Calculated properties

pristine Ir(111), ordered monolayer of the phosphonic acid C6H2F5O3P (R-PO(OH)2 → RPO3H* + ½ H2, R = pentafluorophenyl), 3.14 molecules per nm², 2 per cell by BEEF-vdW on rev-vdW-DF2 geometries (remark: not checked against measurements) → work function of the surface without the monolayer 5.72 eV